DFT results

Formula; System; Theory; Remark; Result
additional iridium atom in the amorphous Nb2O5 matrix; q = +3, average of the lowest-energy sites of the cells; r²SCAN; a learned potential made the glass; "Bader charge of Ir 1.52 e; net spin moment 0.0 μB"
adsorbate-free Ir(111); "surface Ir atom (bonded to H and 9 Ir; level with the adsorbate-free surface's top heavy atom; one of 2 alike) beside the adsorbed product of the step NMe2* → MeN=CH2* + H* (earlier: NMe2 is adsorbed alone), coverage 0.98 × 10¹⁴ cm⁻²"; r2SCAN on r2SCAN+rVV10 geometries; the product may have lower forms; "Bader charge of Ir (ground state) -0.03 e; Bader charge of Ir (with the core hole, counting its charge) -0.19 e; range of the initial-state Ir 4f7/2 shifts over the like atoms (highest less lowest) 0.09 eV"